| formula | theory | remark | result | experiment |
|---|---|---|---|---|
| orthorhombic SrBi2Ta2O9(100) contacted by cubic Ir(100) | r²SCAN+rVV10 with HSE06 band edges | this method failed a lab check: a barrier's change between two metals on one substrate | Schottky barrier height for electrons 0.922 eV; Schottky barrier height for holes 2.81 eV | - |
| AlGaAs2(110) contacted by Cd | r²SCAN with HSE06 band edges | this method failed a lab check: a barrier's change between two contacts on one III–V crystal; this method failed a lab check: a barrier's change between two nitrides or other such compounds on Si or Ge | Schottky barrier height for electrons 1.22 eV; Schottky barrier height for holes 0.517 eV | - |
| λ-LaBO3(011) contacted by tetragonal TaO2(100) | r²SCAN+rVV10 with HSE06 band edges | this method failed a lab check: a barrier's change between two metals on one substrate | Schottky barrier height for electrons 5.31 eV; Schottky barrier height for holes 1.42 eV | - |
| Im-3m W(110) on Pbam Pb3O4(110) | r²SCAN+rVV10 with HSE06 band edges | this method failed a lab check: a barrier's change between two metals on one substrate | Schottky barrier height for electrons 0.252 eV; Schottky barrier height for holes 1.49 eV | - |
| spinel ZnCr2O4(100) contacted by hexagonal NbN(10-10) | r²SCAN+rVV10 with HSE06 band edges | this method failed a lab check: a barrier's change between two metals on one substrate | Schottky barrier height for electrons 1.76 eV; Schottky barrier height for holes 2.49 eV | - |
| rhombohedral Sr2NI(10-14) contacted by hexagonal Ru(0001), fit 2 | r²SCAN+rVV10 with HSE06 band edges | this method failed a lab check: a barrier's change between two metals on one substrate | Schottky barrier height for electrons 1.33 eV; Schottky barrier height for holes 1.47 eV | - |
| InAlAs2(110) contacted by La | r²SCAN with HSE06 band edges | this method failed a lab check: a barrier's change between two contacts on one III–V crystal; this method failed a lab check: a barrier's change between two nitrides or other such compounds on Si or Ge | Schottky barrier height for electrons 0.406 eV; Schottky barrier height for holes 0.954 eV | - |
| Rh on BeTe(110) | r²SCAN with HSE06 band edges | this method failed a lab check: a barrier's change between two contacts on one III–V crystal; this method failed a lab check: a barrier's change between two nitrides or other such compounds on Si or Ge | Schottky barrier height for electrons 1.99 eV; Schottky barrier height for holes 0.417 eV | - |
| tetragonal AgLaOS(001) contacted by tetragonal TiGa3(001) | r²SCAN+rVV10 with HSE06 band edges | this method failed a lab check: a barrier's change between two metals on one substrate | Schottky barrier height for electrons 1.63 eV; Schottky barrier height for holes 0.762 eV | - |
| hexagonal SrIn2P2(0001) contacted by NaCl-type HoAs(100) | r²SCAN+rVV10 with HSE06 band edges | this method failed a lab check: a barrier's change between two metals on one substrate; 4f levels left out | Schottky barrier height for electrons 0.791 eV; Schottky barrier height for holes 0.212 eV | - |
| monoclinic MgWO4(11-1) contacted by cubic LaTe(100) | r²SCAN+rVV10 with HSE06 band edges | this method failed a lab check: a barrier's change between two metals on one substrate | Schottky barrier height for electrons 0.272 eV; Schottky barrier height for holes 4.54 eV | - |
| R-3m LiPb(11-20) on I41/amd Mg2NF(001) | r²SCAN+rVV10 with HSE06 band edges | this method failed a lab check: a barrier's change between two metals on one substrate | Schottky barrier height for electrons 1.57 eV; Schottky barrier height for holes 2.10 eV | - |
| hexagonal CuAlO2(10-10) contacted by cubic ZrIr3(100) | r²SCAN+rVV10 with HSE06 band edges | this method failed a lab check: a barrier's change between two metals on one substrate | Schottky barrier height for electrons 1.67 eV; Schottky barrier height for holes 1.83 eV | - |
| foordite SnNb2O6(100) contacted by face-centered cubic Ag(111) | r²SCAN+rVV10 with HSE06 band edges | this method failed a lab check: a barrier's change between two metals on one substrate | Schottky barrier height for electrons 0.605 eV; Schottky barrier height for holes 1.88 eV | - |
| Cu(111) on LaAlO3(10−14) (rhombohedral perovskite structure) | r²SCAN+rVV10 with HSE06 band edges | - | Schottky barrier height for electrons 1.70 eV | - |
| InSe(0001) [P63/mmc] contacted by hexagonal WC(10-10) | r²SCAN+rVV10 with HSE06 band edges | this method failed a lab check: a barrier's change between two metals on one substrate | Schottky barrier height for electrons 0.712 eV; Schottky barrier height for holes 0.410 eV | - |
| orthorhombic MoO3(100) contacted by orthorhombic CuTe(001) | r²SCAN+rVV10 with HSE06 band edges | this method failed a lab check: a barrier's change between two metals on one substrate | Schottky barrier height for electrons 0.317 eV; Schottky barrier height for holes 2.89 eV | - |
| tetragonal AgAlS2(101) contacted by fcc Pt(110) | r²SCAN+rVV10 with HSE06 band edges | this method failed a lab check: a barrier's change between two metals on one substrate | Schottky barrier height for electrons 1.87 eV; Schottky barrier height for holes 1.32 eV | - |
| MgWO4(010) covered by Zn(0001) | r²SCAN+rVV10 with HSE06 band edges | - | Schottky barrier height for electrons 0.961 eV | - |
| Cd2SeTe(001) contacted by Pd | r²SCAN with HSE06 band edges | this method failed a lab check: a barrier's change between two contacts on one III–V crystal; this method failed a lab check: a barrier's change between two nitrides or other such compounds on Si or Ge | Schottky barrier height for electrons 0.188 eV; Schottky barrier height for holes 0.908 eV | - |
| tetragonal CuGaS2(110) contacted by tetragonal Sn(110) | r²SCAN+rVV10 with HSE06 band edges | this method failed a lab check: a barrier's change between two metals on one substrate | Schottky barrier height for electrons 1.19 eV; Schottky barrier height for holes 0.994 eV | - |
| CdSe(000-1) contacted by Ag | r²SCAN with HSE06 band edges | this method failed a lab check: a barrier's change between two contacts on one III–V crystal; this method failed a lab check: a barrier's change between two nitrides or other such compounds on Si or Ge | Schottky barrier height for electrons -0.169 eV; Schottky barrier height for holes 1.58 eV | Ag on CdSe: Schottky barrier for electrons = 0.43 eV (vacuum-cleaved, photoresponse) |
| rhombohedral CuAlO2(01-12) contacted by orthorhombic CrB(010) | r²SCAN+rVV10 with HSE06 band edges | this method failed a lab check: a barrier's change between two metals on one substrate | Schottky barrier height for electrons 1.25 eV; Schottky barrier height for holes 2.25 eV | - |
| P-6m2 MoP(0001) on P4/ncc Sr3SiO5(110) | r²SCAN+rVV10 with HSE06 band edges | this method failed a lab check: a barrier's change between two metals on one substrate | Schottky barrier height for electrons 3.62 eV; Schottky barrier height for holes 1.99 eV | - |